Simulation summary

[PBEsol] Ag4Pb in No. 12 (remark: doubtful: the cells may differ in a second way, such as a distortion that only some of them made, so their differences needn't come from the stated change): D(E) averaged from about 0.2 eV below to about 0.2 eV above E_F = 0.249 states/eV per atom
[r2SCAN] V4Mo3Ru2 in No. 164, at 4 GPa: D(E) averaged from about 0.2 eV below to about 0.2 eV above E_F = 0.658 states/eV per atom
[PBEsol+SOC] Nb2Pd3Pt3 in Pmmm: D(E) averaged from about 0.2 eV below to about 0.2 eV above E_F = 0.482 states/eV per atom
[MS2] ZrCuSiP in P4/nmm: D(E) averaged from about 0.2 eV below to about 0.2 eV above E_F = 0.157 states/eV per atom
[rSCAN] CoN in F-43m, +2% biaxial strain in the (110) plane: D(E) averaged from about 0.2 eV below to about 0.2 eV above E_F = 0.724 states/eV per atom, mean carrier speed at the Fermi energy = 4.867 10⁵ m/s
[r2SCAN] CaRh2O6 in P-31m, on the lattice of SrRh2O6 (remark: doubtful: the average over energy may be far from the value at the Fermi level itself, and can even change the other way): D(E) averaged from about 0.2 eV below to about 0.2 eV above E_F = 0.515 states/eV per atom
[rev-vdW-DF2] monteponite (CdO), biaxially strained by -2% in the (001) plane: D(E) averaged from about 0.2 eV below to about 0.2 eV above E_F = 0.144 states/eV per atom, energy relative to the unstrained structure = 7.614 meV atom⁻¹, mean biaxial stress (tension positive) = -4.717 GPa
[BEEF-vdW] Fe5Pt4Mn in No. 123: D(E) averaged from about 0.2 eV below to about 0.2 eV above E_F = 0.651 states/eV per atom, spin polarisation in the vicinity of the Fermi level = 0.51 %, highest spin moment of any atom = 3.104 Bohr magnetons